First-principles data

When Na2AuAs [No. 63] is calculated with PBEsol, the formation enthalpy is -0.46 eV atom⁻¹.